Computed values

crystal  space group  system  theory  remark  isotropic ⁶³Cu HFCC [MHz]
α-Al2O3  R-3c  Ca on Al's site next to interstitial Cu, charge -1, spin 1/2, about C3 symmetry, nucleus: Cu with 6 O at 2.10 to 2.24 Å and 1 Al at 2.14 Å, part of the defect, 2.14 Å from the atom with the most spin  DD-PBE0 on HSE06 geometries  transition-metal guests' couplings missed their lab check; this charge is never the stable one; much of the isotropic part may be the PAW potential's error; the orbital term is left out, and may be large  1950